First-principles data

crystal	system	functional	remark	energy of the highest occupied state of the initial slab, referenced to vacuum [eV]	lowest unoccupied level of the slab relative to the vacuum level before reaction [eV]	position of the slab's highest occupied electronic level after the step and loss of any gaseous product (vacuum level set to zero) [eV]	vacuum-aligned lowest unoccupied level of the product slab, free of gaseous products [eV]
amorphous SiO2 with a free OH density of 1.4 nm⁻²	etch step (*O)2SiF2 + HF(g) + NH3(g) → (*O)SiF3 + *OH + NH3(g) (HF breaking the Si-O back bond, with NH3 as the proton's relay; once the site has reacted with 1 HF), site: Si, initial bonds: F 1.58 Å, F 1.58 Å, O 1.59 Å, O 1.60 Å, bond broken: 1.60 Å, cell area: 1.45 nm²	r2SCAN+rVV10	one patch of a glass that a learned potential made; one site of one small amorphous model; the surface is metastable, as it has a lower form	-8.13	-2.26	-8.14	-2.18